Computed values

We ran RPBE-D3//r2SCAN+rVV10 on amorphous HfO2 bearing 6.7 OH per nm², with adsorbed SiCl4 (0.84 intact molecules per nm²) (remark: not checked against measurements; one small patch, and a learned potential made the glass; at best metastable, as a reacted form is lower in r2SCAN+rVV10) and found that its adsorbate binding energy Eb (more negative = stronger binding) is -0.89 eV.

We ran r2SCAN+rVV10//rev-vdW-DF2 on MoH2Cp2 adsorbed on Mo(110) (remark: the same calculation in rev-vdW-DF2 missed its lab check; some starts fell apart, so it may be short-lived) and found that its adsorption energy ΔE_ads (exothermic negative) is -3.28 eV and its formation energy w.r.t. Mo(s) + CH4(g) + H2(g) is 9.90 eV.